DFT results

LaY5Bi6 (space group C2/m)
functional: DFT-PBEsol
elastic Debye temperature: 207.4 K